Relaxed structures from a DFT study of one Ar atom in amorphous Y2O3

They can include metastable forms, forms that only their symmetry keeps from distorting, and reference structures, such as a clean host or a free molecule. Many lattices were held, and may come from another functional. Learned potentials proposed many of the starting structures, and made any amorphous part.

A cell of the film with one added Ar (1 Ar, 63 O and 42 Y atoms), relaxed in r2SCAN+rVV10:
106
Lattice="11.4473 -0.6291 -0.2426 -0.6372 11.466 -0.0217 -0.2428 -0.0227 11.6724" pbc="T T T"
O 9.447 6.196 -0.093
Y 2.114 6.281 0.018
O 0.91 2.019 0.056
O 9.255 3.243 0.051
O 6.942 1.07 0.174
O 5.174 9.877 0.201
O 3.541 0.676 0.267
O 9.745 -0.095 0.384
O 2.646 4.063 0.559
Y 4.804 4.839 0.661
O 7.909 8.94 0.663
Y 1.178 -0.044 0.756
Ar 2.305 9.283 0.892
Y 0.23 4.033 1.14
Y 8.252 4.965 1.187
O 10.823 8.746 1.225
O 3.839 6.792 1.273
Y 6.069 8.012 1.436
Y 8.735 1.612 1.492
O 0.726 6.125 1.626
Y 5.16 -0.25 1.794
Y 2.968 2.275 1.822
O 6.354 5.749 2.025
O 4.835 3.158 2.109
Y 9.168 9.889 2.304
O 10.34 2.87 2.479
O 0.485 0.302 2.715
Y -0.275 7.599 2.83
O 4.713 9.154 2.808
O 9.22 5.923 3.012
O 3.315 0.323 3.089
O 1.562 3.25 3.101
O 7.778 3.156 3.083
O 9.28 0.406 3.364
Y 3.343 7.499 3.368
O 7.447 8.741 3.405
O 1.536 8.563 3.561
O 6.151 0.226 3.67
Y 5.853 4.218 3.732
Y -0.062 1.984 3.946
O 10.303 8.832 4.016
Y 9.816 4.138 4.22
Y 0.954 10.525 4.152
O 3.958 5.517 4.28
O 0.353 6.111 4.643
Y 7.715 1.412 4.65
Y 8.232 7.147 4.706
Y 5.892 9.619 4.737
Y 4.341 0.866 4.981
Y 2.006 4.453 4.974
O 6.749 5.563 5.178
O 4.117 8.284 5.324
O 0.384 0.553 5.508
O 5.798 2.596 5.513
O 0.054 3.526 5.556
Y 9.584 10.142 5.822
O 2.893 2.343 5.901
O 8.83 2.769 5.9
O 8.243 -0.375 6.024
O 9.334 5.419 5.966
O 2.161 10.95 5.959
Y 4.954 6.452 6.206
O 6.774 8.089 6.259
O 4.827 10.966 6.304
O 9.574 8.049 6.388
Y -0.25 7.164 6.457
Y 7.647 4.393 6.926
O 3.057 5.039 6.859
Y 3.347 9.456 7.03
Y 1.633 0.944 7.279
Y 10.601 3.066 7.281
O 1.484 8.18 7.342
Y 4.324 3.141 7.389
O 5.628 4.799 7.621
Y 6.982 0.139 7.802
O 0.147 5.602 7.995
Y 8.203 7.987 8.023
O -0.663 10.998 7.986
O 4.278 7.496 8.242
Y 2.279 6.301 8.434
O 5.848 1.869 8.695
O 0.238 2.235 8.705
O 8.882 3.559 8.653
O 7.761 6.033 8.695
O 3.048 1.991 8.865
O 2.543 10.442 8.997
O 10.24 7.366 9.144
Y 0.552 9.328 9.065
O 5.288 10.42 9.243
O 8.411 0.723 9.385
Y 5.724 5.803 9.536
O 8.311 9.553 9.517
Y 10.454 0.001 9.576
Y 9.887 5.268 9.693
Y 4.361 0.582 9.969
O 3.397 5.119 10.038
O 1.972 7.811 10.148
Y 7.492 2.587 10.174
Y 1.724 3.217 10.195
Y 4.086 8.716 10.166
O 0.319 4.896 10.684
O -0.398 10.472 10.67
O 5.528 7.33 10.978
Y 6.919 10.569 10.972
O 6.359 4.343 11.089
Y 9.421 8.296 11.112

A cell of the film with one added Ar (1 Ar, 63 O and 42 Y atoms), relaxed in r2SCAN+rVV10:
106
Lattice="11.4473 -0.6291 -0.2426 -0.6372 11.466 -0.0217 -0.2428 -0.0227 11.6724" pbc="T T T"
O 6.919 0.972 -0.014
O 0.756 2.255 -0.013
O 9.198 3.118 0.034
Y 1.782 6.707 0.186
O 3.49 0.259 0.349
Y 4.623 5.176 0.316
O 5.221 9.645 0.288
O 9.561 -0.128 0.412
O 2.873 3.857 0.55
O 7.871 8.841 0.651
Y 1.067 10.325 0.795
Y 0.062 4.053 1.149
O 10.657 8.485 1.05
Ar 5.272 2.519 1.185
Y 8.155 4.827 1.18
O 3.642 6.887 1.332
Y 8.568 1.547 1.502
Y 6.098 7.921 1.539
Y 2.615 1.994 1.844
O 0.528 6.101 1.822
O 6.217 5.601 1.941
Y 4.451 10.945 1.873
Y 9.17 9.865 2.16
O 0.857 0.422 2.41
O 10.111 2.883 2.506
O 1.628 8.964 2.652
O 7.454 3.022 2.856
O 1.332 3.322 2.927
O 9.219 5.931 2.875
Y -0.289 7.761 2.932
O 4.745 9.016 2.918
O 3.448 0.216 3.143
O 9.34 0.304 3.346
Y 3.193 7.545 3.449
O 7.494 8.709 3.377
O 6.247 0.192 3.61
O 3.963 2.867 3.635
Y 5.724 4.196 3.713
Y -0.118 1.975 3.826
O 10.498 9.067 3.81
Y 1.094 10.661 4.088
Y 10.304 4.317 4.152
O 3.993 5.663 4.313
Y 8.181 7.024 4.615
Y 7.777 1.424 4.656
O 0.509 6.641 4.723
Y 5.9 9.615 4.769
Y 2.493 4.051 4.868
Y 4.427 1.016 4.957
O 6.691 5.509 5.151
O 0.511 0.705 5.438
O 4.006 8.321 5.411
O 0.357 3.648 5.453
O 9.138 2.784 5.613
O 6.11 2.651 5.708
Y 9.668 10.251 5.652
O 9.417 5.422 5.78
O 2.229 10.948 5.891
O 8.283 -0.396 6.033
O 9.602 8.097 6.041
O 3.085 2.279 6.226
O 6.751 8.058 6.203
Y 4.988 6.498 6.284
O 4.903 10.971 6.296
Y -0.272 7.257 6.634
Y 7.722 4.286 6.724
O 3.261 4.985 6.881
Y 10.749 2.937 7.142
Y 3.389 9.576 7.158
Y 1.727 0.89 7.363
Y 4.553 3.146 7.617
O 1.486 8.226 7.597
Y 8.337 8.083 7.759
O -0.713 10.927 7.84
Y 7.015 -0.102 7.881
O 5.835 4.864 7.886
O 0.172 5.509 8.035
O 8.156 6.046 8.197
Y 2.355 6.282 8.277
O 4.182 7.595 8.264
O 8.947 3.44 8.515
O 5.924 1.665 8.693
O 2.237 10.938 8.722
O 0.346 2.254 8.752
O 10.328 7.402 9.034
Y 0.485 9.571 9.114
O 3.245 2.344 9.215
O 4.963 10.304 9.259
O 8.495 0.541 9.424
Y 9.94 5.221 9.452
O 7.788 9.113 9.51
Y 6.564 5.914 9.678
Y 4.29 0.587 10.033
Y 10.609 0.378 10.149
Y 7.52 2.454 10.071
Y 1.678 3.482 10.259
O 2.899 5.737 10.283
Y 4.027 8.484 10.348
O -0.549 10.567 10.782
O 0.194 5.137 10.883
Y 9.239 8.185 10.948
O 1.772 8.7 10.932
O 6.305 4.226 10.982
Y 6.834 10.46 10.979
O 8.551 6.056 11.06
O 5.417 7.023 11.105

A cell of the film with one added Ar (1 Ar, 63 O and 42 Y atoms), relaxed in r2SCAN+rVV10:
106
Lattice="11.4473 -0.6291 -0.2426 -0.6372 11.466 -0.0217 -0.2428 -0.0227 11.6724" pbc="T T T"
O 9.116 3.484 -0.094
Y 2.247 6.474 0.009
O 8.11 6.653 0.114
O 3.515 0.345 0.166
O 6.909 1.194 0.235
O 9.642 0.055 0.391
Ar 10.671 6.026 0.374
O 2.678 3.821 0.462
O 5.123 9.855 0.522
Y 4.723 4.457 0.649
O 4.171 6.811 0.899
O 7.872 9.244 0.912
Y 1.207 10.143 0.875
Y 6.308 7.715 1.079
Y 0.525 4.126 1.224
Y 8.193 4.956 1.346
Y 8.835 1.793 1.405
O 10.71 8.541 1.4
Y 2.621 1.835 1.648
Y 5.355 0.262 1.661
O 6.214 5.374 1.986
O 1.463 6.09 2.009
O 4.733 2.661 2.069
Y 9.314 10.103 2.243
O 10.436 3.035 2.386
O 0.841 0.241 2.476
O 1.878 8.86 2.653
O 1.623 3.171 3.013
O 9.3 5.989 3.021
O 3.51 0.233 3.064
O 7.785 3.131 3.059
Y 3.598 7.396 3.097
Y 0.036 7.55 3.097
O 5.716 8.061 3.214
O 9.398 0.598 3.263
O 6.26 0.053 3.667
Y 5.742 4.026 3.694
Y 0.034 1.928 3.853
O 3.92 5.438 4.149
O 8.288 9.234 4.074
Y 1.175 10.487 4.127
Y 9.826 4.133 4.224
Y 7.791 1.36 4.626
Y 8.09 7.086 4.702
O 0.389 6.08 4.756
O -0.273 8.938 4.766
Y 6.057 9.575 4.791
Y 1.998 4.439 4.85
Y 4.432 0.802 4.972
O 6.615 5.473 5.09
O 3.798 8.296 5.199
O 0.401 0.428 5.364
O 5.848 2.529 5.498
O 0.04 3.444 5.453
O 2.931 2.328 5.809
O 8.8 2.835 5.81
Y 9.57 10.056 5.825
O 9.229 5.496 5.875
O 2.231 10.978 5.924
O 8.308 -0.274 6.13
Y 4.834 6.484 6.071
O 6.574 7.995 6.344
O 4.886 10.839 6.342
Y -0.372 7.338 6.437
O 9.333 8.039 6.526
O 2.948 5.066 6.775
Y 7.555 4.415 6.86
Y 3.28 9.419 7.041
Y 10.542 2.92 7.182
Y 1.63 0.854 7.286
Y 4.3 3.167 7.298
O 5.511 4.915 7.578
O 1.32 8.172 7.597
Y 6.987 0.131 7.87
O -0.049 5.53 8.014
O -0.652 10.999 8.015
O 4.022 7.566 8.242
Y 7.982 7.987 8.169
Y 2.173 6.257 8.319
O 8.841 3.482 8.525
O 5.795 1.881 8.569
O 0.173 2.224 8.713
O 7.733 5.927 8.659
O 2.969 2.183 8.788
O 2.294 10.705 8.769
Y 0.369 9.463 9.185
Y 9.861 5.178 9.449
O 10.091 7.355 9.35
O 5.101 10.59 9.396
O 8.361 0.752 9.499
Y 5.585 5.929 9.509
O 8.222 9.588 9.648
Y 4.179 0.698 9.823
Y 10.518 0.185 10.038
O 3.251 5.391 10.044
Y 7.398 2.656 10.088
Y 1.563 3.331 10.107
O 5.817 7.857 10.448
Y 4.009 8.922 10.356
O 0.394 5.124 10.732
O 5.968 4.206 10.817
O 1.778 8.521 10.937
O -0.457 10.48 10.948
Y 6.816 10.635 11.048
Y 9.179 8.347 11.215
O 0.465 2.189 11.623

A cell of the film with one added Ar (1 Ar, 63 O and 42 Y atoms), relaxed in r2SCAN+rVV10:
106
Lattice="11.4473 -0.6291 -0.2426 -0.6372 11.466 -0.0217 -0.2428 -0.0227 11.6724" pbc="T T T"
O 8.991 3.426 -0.154
O 3.541 0.272 0.266
O 6.978 1.169 0.278
O 9.666 -0.041 0.364
Y 4.609 4.581 0.504
Ar 10.92 5.148 0.53
O 2.355 4.13 0.683
O 5.193 9.871 0.663
O 4.087 7.044 0.802
Y 1.18 10.192 0.776
O 7.913 9.088 0.901
Y 8.039 4.916 1.197
Y 6.185 7.815 1.247
O 10.687 8.504 1.25
Y 9.033 1.804 1.329
Y 2.503 1.836 1.595
Y 5.349 0.355 1.707
O 4.659 2.759 1.829
O 6.089 5.465 1.892
O 1.669 6.644 2
Y 9.323 10.084 2.19
O 10.727 2.981 2.344
O 0.817 0.209 2.449
Y 1.218 4.635 2.516
O 1.882 9.089 2.615
O 7.846 3.155 2.934
O 9.184 5.993 2.9
Y -0.089 7.681 2.924
O 3.517 0.401 3.144
Y 3.459 7.511 3.123
O 9.4 0.588 3.245
O 5.654 8.042 3.343
O 1.958 2.932 3.489
Y 5.577 4.062 3.619
O 6.21 0.068 3.733
Y 0.056 1.857 3.884
O 8.277 9.23 4.024
Y 9.733 4.073 4.102
O 3.675 5.404 4.135
Y 1.232 10.532 4.117
O 0.369 5.876 4.32
Y 7.768 1.373 4.593
Y 8.064 7.082 4.63
O -0.227 8.91 4.645
Y 6.048 9.613 4.847
O 6.556 5.466 4.995
Y 4.399 0.844 5.081
O 3.698 8.266 5.276
O 0.41 0.377 5.398
O 5.781 2.591 5.389
O -0.114 3.308 5.46
Y 1.889 4.308 5.494
O 8.739 2.845 5.8
O 9.28 5.477 5.77
Y 9.537 10.07 5.783
Y 4.812 6.46 6.046
O 2.22 10.983 5.968
O 8.245 -0.31 6.109
O 2.885 2.328 6.178
Y -0.274 7.269 6.22
O 6.591 7.978 6.319
O 9.428 8.008 6.388
O 4.866 10.809 6.406
Y 7.567 4.455 6.798
O 3.197 5.105 6.977
Y 3.248 9.414 7.112
Y 10.507 3.053 7.203
O 0.498 5.344 7.154
Y 1.575 0.845 7.363
Y 4.348 3.166 7.544
O 1.293 8.132 7.537
O 5.611 4.886 7.596
O 10.652 10.387 7.806
Y 6.993 -0.023 7.958
Y 8.09 8.027 8.045
Y 2.1 6.241 8.422
O 4.022 7.611 8.406
O 8.781 3.577 8.539
O 5.751 1.745 8.613
O 7.703 6.028 8.558
O 0.129 2.288 8.683
O 2.141 10.808 8.716
O 2.98 2.318 9.086
Y 0.316 9.403 9.101
O 10.058 7.348 9.23
O 8.363 0.756 9.501
Y 5.605 6.005 9.476
O 5.025 10.517 9.5
O 8.12 9.605 9.554
Y 9.455 5.295 9.738
Y 10.538 0.107 9.916
Y 4.079 0.628 9.887
O 0.493 5.448 10.009
Y 7.317 2.583 10.086
Y 1.4 3.351 10.23
O 3.368 5.39 10.18
Y 4.052 8.796 10.51
O 5.924 7.795 10.633
O 1.762 8.556 10.833
O -0.515 10.386 10.85
O 6.059 4.318 10.858
Y 9.187 8.338 11.107
Y 6.811 10.6 11.113
O 8.419 6.319 11.406
O 0.729 1.791 11.486
Y 1.891 6.489 11.583

A cell of the film (63 O and 42 Y atoms), relaxed in r2SCAN+rVV10:
105
Lattice="11.4473 -0.6291 -0.2426 -0.6372 11.466 -0.0217 -0.2428 -0.0227 11.6724" pbc="T T T"
O 9.18 3.201 0.086
Y 2.037 6.407 0.108
O 6.832 1.052 0.2
O 3.501 0.314 0.313
O 5.21 9.751 0.338
O 9.579 -0.083 0.485
O 2.592 4.072 0.516
Y 4.729 4.868 0.647
O 7.87 8.918 0.713
Y 0.975 10.488 0.945
Y 0.169 4.027 1.072
Y 8.213 4.999 1.053
O 10.649 8.551 1.148
O 3.772 6.812 1.378
Y 8.622 1.606 1.569
Y 6.064 7.958 1.57
Y 2.825 2.144 1.674
O 0.651 6.075 1.688
Y 4.508 11.135 1.844
O 6.354 5.673 2.038
O 4.715 3.116 2.054
Y 9.204 9.887 2.264
O 10.327 2.792 2.441
O 0.706 0.272 2.5
O 1.647 9.013 2.613
Y -0.229 7.636 2.843
O 4.704 9.089 2.927
O 9.282 5.88 2.96
O 3.397 0.38 3.147
O 1.616 3.241 3.059
O 7.745 3.045 3.163
Y 3.153 7.537 3.423
O 7.508 8.735 3.446
O 9.364 0.356 3.464
O 6.205 0.166 3.702
Y 5.797 4.129 3.688
Y 0.033 1.967 3.858
O 10.534 8.855 3.964
Y 9.596 3.995 4.121
Y 1.074 10.584 4.145
O 3.997 5.53 4.277
O 1.029 6.681 4.604
Y 8.227 7.068 4.666
Y 7.732 1.266 4.785
Y 5.868 9.553 4.787
Y 2.097 4.48 4.936
Y 4.398 0.871 5.024
O 6.778 5.475 5.133
O 0.02 3.741 5.361
O 3.984 8.291 5.405
O 0.501 0.609 5.476
O 5.826 2.592 5.528
Y 9.682 10.183 5.799
O 2.925 2.358 5.941
O 8.838 2.726 5.898
O 9.443 5.37 5.881
O 2.253 10.927 5.93
O 7.66 10.979 6.112
Y 4.937 6.436 6.183
O 6.713 7.979 6.206
O 9.574 8.048 6.246
Y -0.169 7.212 6.41
O 4.927 10.954 6.363
Y 7.653 4.371 6.892
O 3.051 5.074 6.904
Y 10.644 3.093 7.168
Y 3.398 9.531 7.184
Y 1.711 0.897 7.384
Y 4.379 3.112 7.402
O 1.475 8.247 7.473
O 5.638 4.792 7.628
Y 8.194 7.998 7.904
Y 7.081 -0.096 7.979
O 0.178 5.634 7.964
O -0.695 11.044 7.99
O 4.295 7.514 8.33
Y 2.298 6.376 8.446
O 8.922 3.546 8.611
O 7.775 6.036 8.578
O 5.902 1.745 8.678
O 0.275 2.316 8.661
O 2.251 10.84 8.748
O 3.108 2.171 8.963
O 10.178 7.459 9.047
Y 0.472 9.466 9.091
O 5.005 10.36 9.299
O 8.479 0.686 9.524
Y 9.895 5.327 9.541
Y 5.779 5.832 9.526
O 7.908 9.425 9.47
Y 10.631 0.288 9.984
Y 4.282 0.598 9.975
Y 7.483 2.552 10.145
Y 1.679 3.413 10.117
O 3.337 5.351 10.127
O 1.914 8.144 10.428
Y 4.114 8.583 10.382
O 0.277 5.077 10.691
O -0.46 10.506 10.808
O 6.306 4.309 11.04
Y 9.254 8.298 11.008
O 5.519 7.164 11.148
Y 6.86 10.564 11.082
O 9.054 6.17 11.377
O 0.575 2.135 11.552

A cell of the film with one added Ar (1 Ar, 63 O and 42 Y atoms), relaxed in r2SCAN+rVV10:
106
Lattice="11.4549 0.092 0.0889 0.0923 11.5717 -0.1249 0.0897 -0.1228 11.455" pbc="T T T"
Y 5.26 8.987 0.139
O 0.686 0.813 0.197
O 4.082 1.627 0.231
Y 2.923 5.958 0.448
O 6.635 10.867 0.391
O 7.095 5.19 0.485
Y 11.18 8.123 0.505
O 9.498 6.485 0.599
O 9.226 0.475 0.705
O 10.168 3.463 0.893
O 6.893 2.178 0.993
O 0.839 6.274 1.008
O 7.244 8.276 1.077
O 3.945 10.591 1.072
Y 5.466 3.837 1.492
Y 8.468 10.103 1.517
O 4.137 7.733 1.655
Y 5.256 0.645 1.838
Y 8.788 2.145 2.153
Y 10.902 5.163 2.212
Y 0.238 -0.022 2.301
O 3.672 4.948 2.26
Y 7.781 6.553 2.313
O 10.547 9.508 2.296
Y 3.417 9.544 2.837
O 1.101 1.919 3.035
O 4.44 2.317 3.071
O 6.441 4.92 3.208
Ar 1.411 7.467 3.263
O 9.791 6.664 3.434
O 1.675 10.517 3.506
O 9.936 0.797 3.567
Y 2.608 3.594 3.643
Y 4.694 6.463 3.565
O 5.005 10.91 3.605
O 7.194 1.726 3.733
O 9.426 3.714 3.704
O 8.009 9.95 3.75
O 0.575 4.582 3.916
O 6.622 7.452 4.113
Y 9.898 8.787 4.395
Y 11.128 2.436 4.64
O 3.895 8.369 4.646
Y 7.424 3.731 4.749
Y 5.984 9.35 4.91
Y 8.213 0.267 4.962
Y 4.699 1.282 5.011
O 3.419 5.474 4.992
Y 10.5 5.518 5.454
O 3.014 2.726 5.622
O 0.35 8.695 5.583
Y 1.722 10.396 5.677
Y 2.235 7.156 5.948
O 0.398 0.614 5.973
O 5.821 2.958 6.009
O 9.379 7.382 6.025
O 6.445 11.545 6.134
O 9.252 10.286 6.3
O 3.279 0.173 6.39
O 8.567 4.751 6.416
O 11.297 3.53 6.525
O 8.786 1.756 6.656
Y 4.096 4.352 6.861
O 0.367 6.298 6.954
Y 7.691 6.682 7.215
O 5.91 8.935 7.168
Y 1.769 1.883 7.28
O 2.841 9.012 7.317
Y 10.333 0.262 7.554
O 3.039 6.19 7.607
Y 10.66 8.277 7.629
Y 6.739 1.962 7.74
O 5.722 5.844 7.658
Y 7.625 10.212 7.839
Y 9.723 3.507 7.968
Y 4.368 10.873 7.955
O 2.456 3.645 8.268
O 0.183 10.125 8.346
Y 4.528 7.577 8.425
O 8.552 8.358 8.469
O 5.251 3.275 8.64
O 11.224 1.706 8.936
Y 1.283 5.499 8.939
O 6.148 0.198 8.984
O 2.88 0.829 9.103
O 9 11.421 9.126
O 8.301 5.713 9.185
Y 1.832 8.828 9.374
O 7.967 2.876 9.499
O 10.851 4.383 9.628
O 11.577 7.541 9.62
Y 6.227 4.968 9.708
O 3.976 9.683 9.807
Y 3.647 2.854 10.028
O 6.054 7.396 10.048
O 2.894 7.012 10.051
Y 8.278 7.569 10.52
Y 10.786 11.014 10.472
Y 7.503 0.807 10.707
Y 0.343 2.659 10.748
O 1.948 4.041 10.887
Y 9.038 4.495 10.937
Y 2.884 11.436 11
O 4.648 4.511 11.09
O 9.605 9.237 11.128
O 1.134 9.68 11.258

A cell of the film with one added Ar (1 Ar, 63 O and 42 Y atoms), relaxed in r2SCAN+rVV10:
106
Lattice="11.4549 0.092 0.0889 0.0923 11.5717 -0.1249 0.0897 -0.1228 11.455" pbc="T T T"
O 1.039 9.724 0.011
Y 5.202 8.985 0.139
O 0.592 0.752 0.221
O 3.931 1.543 0.303
Y 2.985 5.913 0.408
O 6.52 10.881 0.397
O 7.14 5.201 0.478
Y 11.084 8.043 0.451
O 9.563 6.476 0.59
O 9.204 0.424 0.77
O 10.215 3.519 0.925
O 6.903 2.146 1.029
O 7.203 8.247 1.046
O 3.746 10.385 1.227
O 1.194 6.863 1.49
O 4.176 7.582 1.476
Y 8.306 10.064 1.507
Y 5.557 3.855 1.572
Y 5.148 0.592 1.874
Y 11.439 11.235 2.036
Y 8.862 2.207 2.155
Y 2.504 8.805 2.229
O 10.333 9.367 2.218
O 3.764 5.007 2.257
Y 7.865 6.55 2.302
Y 11.257 5.196 2.422
O 0.824 3.231 2.947
Ar 2.301 0.965 2.963
O 4.595 2.451 3.125
O 6.56 4.988 3.23
O 1.258 10.169 3.336
O 10.048 0.807 3.509
Y 4.729 6.591 3.495
O 9.8 6.631 3.454
O 5.151 11.126 3.66
O 7.378 1.847 3.786
Y 2.753 3.886 3.784
O 8.024 9.994 3.757
O 9.613 3.787 3.857
O 6.565 7.613 3.986
O 0.941 5.56 4.251
O 3.346 8.346 4.29
Y 9.947 8.752 4.41
Y 11.21 2.357 4.638
Y 7.488 3.783 4.792
Y 5.965 9.514 4.79
Y 8.287 0.296 4.959
Y 4.795 1.353 5.048
O 3.735 5.466 5.027
Y 1.965 10.169 5.427
Y 10.449 5.529 5.472
O 3.037 2.734 5.65
O 0.375 8.626 5.616
Y 2.014 6.877 5.68
O 0.552 0.491 5.895
O 9.328 7.381 6.026
O 5.908 2.993 6.075
O 6.472 0.026 6.259
O 3.356 0.122 6.344
O 9.303 10.258 6.278
O 11.366 3.491 6.442
O 8.566 4.719 6.521
O 8.916 1.707 6.66
Y 4.147 4.326 6.934
O 0.231 6.234 7.057
O 5.859 8.976 7.089
Y 1.843 1.78 7.281
Y 7.68 6.661 7.263
O 2.859 9.058 7.368
Y 10.459 0.165 7.477
O 2.955 6.148 7.487
Y 10.651 8.23 7.65
O 5.709 5.811 7.7
Y 6.822 1.946 7.767
Y 7.617 10.219 7.789
Y 9.821 3.415 7.957
Y 4.328 10.841 7.993
O 2.467 3.575 8.333
Y 4.462 7.542 8.323
O 8.527 8.366 8.462
O 11.589 10.139 8.55
O 5.271 3.201 8.704
O 11.265 1.652 8.907
Y 1.299 5.467 8.887
O 6.144 0.179 8.993
O 2.859 0.776 9.141
O 8.986 11.476 9.074
O 8.291 5.736 9.223
Y 1.824 8.804 9.394
O 8.015 2.867 9.522
O 10.886 4.33 9.625
Y 6.244 4.932 9.745
O 11.584 7.497 9.684
O 3.908 9.677 9.876
O 2.883 6.951 9.983
O 6.005 7.412 9.999
Y 3.64 2.8 10.076
Y 10.684 11.008 10.401
Y 8.202 7.572 10.497
Y 7.473 0.804 10.727
Y 0.348 2.635 10.788
Y 9.106 4.519 10.948
O 1.893 4.098 10.984
O 4.677 4.423 11.127
O 9.534 9.259 11.091
Y 2.821 11.352 11.075

A cell of the film with one added Ar (1 Ar, 63 O and 42 Y atoms), relaxed in r2SCAN+rVV10:
106
Lattice="11.4549 0.092 0.0889 0.0923 11.5717 -0.1249 0.0897 -0.1228 11.455" pbc="T T T"
Ar 0.407 5.747 -0.059
Y 5.307 8.992 0.083
O 4.107 1.506 0.242
O 0.661 0.775 0.256
O 6.608 10.88 0.397
O 7.137 5.129 0.488
Y 3.068 6.008 0.45
O 9.465 6.59 0.555
O 9.236 0.5 0.75
Y 11.141 8.248 0.835
O 10.176 3.497 0.925
O 6.894 2.127 1.046
O 7.279 8.296 1.028
O 3.892 10.424 1.136
Y 5.494 3.784 1.516
O 4.349 7.582 1.485
Y 8.376 10.142 1.525
O 1.521 7.386 1.707
Y 5.171 0.541 1.898
Y 0.171 11.492 2.114
Y 8.795 2.184 2.163
O 3.709 4.937 2.232
Y 7.825 6.543 2.237
Y 2.8 9.008 2.393
O 10.489 9.64 2.381
Y 11.091 4.84 2.556
O 0.744 2.737 3.001
O 4.405 2.313 3.087
O 6.509 4.908 3.185
O 1.688 10.671 3.329
O 9.83 6.644 3.361
Y 4.753 6.462 3.485
O 9.918 0.811 3.591
Y 2.676 3.688 3.707
O 7.958 9.96 3.74
O 5.07 11.03 3.685
O 7.27 1.82 3.775
O 9.574 3.797 3.843
O 6.589 7.51 4.007
O 0.876 5.291 4.171
O 3.541 8.316 4.385
Y 9.85 8.77 4.404
Y 11.081 2.274 4.828
Y 7.403 3.76 4.793
Y 5.867 9.379 4.793
O 3.656 5.346 4.934
Y 8.164 0.257 4.964
Y 4.688 1.283 5.042
O 0.385 8.652 5.412
Y 10.361 5.544 5.462
Y 1.987 6.815 5.477
Y 1.932 10.255 5.495
O 2.963 2.705 5.657
O 0.499 0.501 5.979
O 5.829 2.951 6.034
O 9.282 7.388 6.003
O 6.381 0.001 6.301
O 9.27 10.266 6.267
O 3.304 0.162 6.415
O 11.291 3.568 6.514
O 8.488 4.749 6.487
O 8.879 1.735 6.611
Y 4.112 4.317 6.886
O 0.242 6.296 6.867
O 5.935 8.864 7.069
O 2.921 6.196 7.325
Y 7.621 6.743 7.265
Y 1.816 1.785 7.351
O 2.878 9.12 7.373
Y 10.382 0.182 7.538
Y 10.663 8.293 7.568
O 5.667 5.819 7.651
Y 6.758 1.948 7.758
Y 7.589 10.216 7.798
Y 9.708 3.464 7.97
Y 4.317 10.852 8.016
O 2.466 3.612 8.349
Y 4.419 7.545 8.282
O 8.583 8.405 8.447
O 11.599 10.168 8.495
Y 1.254 5.506 8.637
O 5.287 3.254 8.664
O 11.278 1.624 8.92
O 6.14 0.184 9.007
O 8.982 11.431 9.107
O 2.87 0.787 9.159
O 8.313 5.741 9.201
Y 1.783 8.784 9.391
O 8.001 2.863 9.512
O 11.564 7.503 9.46
O 10.887 4.297 9.567
Y 6.241 4.995 9.712
O 2.851 6.864 9.909
O 6.072 7.423 9.933
O 3.929 9.643 9.86
Y 3.693 2.791 10.092
Y 8.337 7.632 10.487
Y 10.758 11.005 10.453
Y 7.482 0.819 10.722
Y 0.363 2.587 10.762
Y 9.086 4.543 10.938
O 4.699 4.502 11.107
Y 2.875 11.364 11.066
O 2.075 3.711 11.219
O 9.641 9.287 11.205
O 1.095 9.66 11.332

A cell of the film with one added Ar (1 Ar, 63 O and 42 Y atoms), relaxed in r2SCAN+rVV10:
106
Lattice="11.4549 0.092 0.0889 0.0923 11.5717 -0.1249 0.0897 -0.1228 11.455" pbc="T T T"
O 2.057 3.759 -0.002
Y 5.24 8.816 0.013
O 7.2 5.664 0.212
O 0.761 0.717 0.34
O 4.348 1.508 0.33
Y 3.089 5.844 0.435
O 6.639 11.04 0.537
O 9.278 0.554 0.749
O 7.45 2.793 0.736
O 9.679 6.481 0.696
Y 11.121 8.308 0.927
O 10.357 3.609 1.03
O 7.285 8.37 0.972
O 3.88 10.284 1.168
O 4.28 7.489 1.5
Y 8.429 10.208 1.488
Y 5.449 3.552 1.568
O 1.308 7.051 1.843
Y 5.074 0.302 2.054
Y 8.985 2.26 2.217
Y 7.776 6.62 2.198
O 3.749 4.817 2.25
Y 11.125 5.324 2.316
Y 2.687 8.852 2.369
O 10.544 9.768 2.398
Y 0.267 0.167 2.463
O 4.384 2.2 3.125
O 6.511 4.892 3.051
O 0.94 2.18 3.176
O 9.836 6.859 3.335
O 1.79 10.572 3.36
Y 4.717 6.393 3.472
O 7.235 1.801 3.582
Y 2.626 3.576 3.683
O 7.932 10.063 3.732
O 9.962 0.916 3.775
O 9.529 3.879 3.829
O 6.537 7.507 3.922
O 4.905 10.93 3.856
O 0.758 5.029 4.102
O 3.404 8.166 4.325
Y 9.862 8.948 4.399
Y 7.312 3.748 4.706
Y 5.984 9.371 4.811
O 3.583 5.282 4.927
Y 8.161 0.367 4.989
Y 11.114 2.488 4.952
Y 4.592 1.248 5.126
Y 10.131 5.655 5.275
Y 1.918 6.736 5.378
O 0.368 8.737 5.375
Y 1.953 10.248 5.514
O 2.875 2.692 5.719
O 9.128 7.542 5.924
O 0.477 0.59 6.045
O 5.771 2.934 5.995
O 6.354 0.016 6.331
O 8.307 4.897 6.317
O 9.267 10.386 6.308
O 3.27 0.166 6.526
O 8.792 1.868 6.648
O 11.542 6.453 6.648
O 11.193 3.768 6.763
Y 4.017 4.3 6.913
O 6.022 8.834 7.051
O 2.734 6.15 7.341
Y 7.542 6.853 7.268
O 2.952 9.106 7.349
Y 1.847 1.665 7.5
Y 10.644 8.363 7.471
Y 10.373 0.306 7.623
O 5.596 5.809 7.583
Y 6.656 1.925 7.763
Y 7.652 10.222 7.884
Y 9.346 3.742 7.953
Y 4.394 10.817 8.04
Y 0.85 5.202 8.201
Y 4.399 7.516 8.215
O 0.153 10.054 8.4
O 2.364 3.557 8.477
O 8.634 8.392 8.502
O 5.191 3.273 8.639
O 0.219 7.274 9.013
O 6.185 0.168 9.056
O 11.498 1.38 9.142
O 8.347 5.608 9.069
O 3.016 0.769 9.245
O 9.011 11.473 9.189
Y 1.811 8.653 9.323
O 7.867 2.867 9.429
O 10.695 4.118 9.631
Y 6.204 5.057 9.674
O 6.188 7.471 9.767
O 3.975 9.69 9.86
O 3.253 7.03 10.088
Y 3.717 2.757 10.162
Y 8.39 7.462 10.517
Y 10.865 11.009 10.491
Y 7.517 0.903 10.776
Y 0.412 2.587 10.845
Ar 0.656 5.752 10.963
Y 8.926 4.284 11.071
Y 2.937 11.295 11.078
O 4.802 4.399 11.172
O 9.685 9.226 11.202
O 1.196 9.505 11.283
